Calculated properties

diffusion Monte Carlo on cohesion (with LDA's fixed nodes, against r2SCAN) run on Suzuki-type Na₆MgCl₈ finished: DMC correction to the cohesive energy = 0.07 eV/atom
diffusion Monte Carlo on cohesion (with LDA's fixed nodes, against r2SCAN) run on akimotoite (MgSiO3) [R-3] finished: DMC correction to the cohesive energy = 0.00 eV/atom
diffusion Monte Carlo on cohesion (with LDA's fixed nodes, against r2SCAN) run on AsPO₅ [P2₁2₁2₁] finished: DMC correction to the cohesive energy = 0.02 eV/atom
diffusion Monte Carlo on cohesion (with LDA's fixed nodes, against r2SCAN) run on CsCOF₃ [P2₁/c] finished: DMC correction to the cohesive energy = -0.07 eV/atom
diffusion Monte Carlo on cohesion (with LDA's fixed nodes, against r2SCAN) run on Mg₂SeS [P-4m2] finished: DMC correction to the cohesive energy = -0.05 eV/atom
diffusion Monte Carlo on cohesion (with LDA's fixed nodes, against r2SCAN+rVV10) run on Y₂O₂Te [I4/mmm] finished: DMC correction to the cohesive energy = -0.11 eV/atom
diffusion Monte Carlo on cohesion (with LDA's fixed nodes, against r2SCAN+rVV10) run on BaSc₂(SeO₃)₄ [P-1] finished: DMC correction to the cohesive energy = -0.28 eV/atom
diffusion Monte Carlo on cohesion (with LDA's fixed nodes, against r2SCAN+rVV10) run on Na₃AlTe₃ [P2₁/c] finished: DMC correction to the cohesive energy = -0.03 eV/atom
diffusion Monte Carlo on cohesion (with LDA's fixed nodes, against r2SCAN) run on NaCaAsO4 [Pnma] finished: DMC correction to the cohesive energy = -0.02 eV/atom
diffusion Monte Carlo on cohesion (with LDA's fixed nodes, against r2SCAN) run on Y₄Zr₃O₁₂ [P-1] finished: DMC correction to the cohesive energy = 0.12 eV/atom
diffusion Monte Carlo on cohesion (with LDA's fixed nodes, against r2SCAN) run on Rb₂Ca(TeO₃)₂ [R-3m] finished: DMC correction to the cohesive energy = -0.17 eV/atom
diffusion Monte Carlo on cohesion (with LDA's fixed nodes, against r2SCAN+rVV10) run on anti-Ruddlesden-Popper Sr₄P₂O finished: DMC correction to the cohesive energy = -0.31 eV/atom